Gd-Mg-Co compound GdMg<sub>2</sub>Co (Cmcm, No. 63)
functional: DFT (r2SCAN)
calculated bandgap: 0.0 eV

B1 lead(II) sulfide
functional: hybrid DFT (HSE06)
calculated bandgap: 0.8 eV
lab value: band gap 0.41 eV (cubic, 298 K)